Simulation summary

* a-Al2O3 (7.2 F/nm²), surface Al atom (bonded to F and 4 O, and to N of the adsorbate; 1.7 Å below the adsorbate-free surface's top heavy atom) beside intact adsorbed HNMe2, surface concentration Γ = 0.90 nm⁻²: r2SCAN+rVV10 (remark: one small patch, and a learned potential made the glass; the surface is metastable, as it has a lower form) bond length Al-F 1.84 Å, shortest bond length Al-O 1.84 Å, longest bond length Al-O 2.17 Å, bond length Al-N (to the adsorbate) 2.01 Å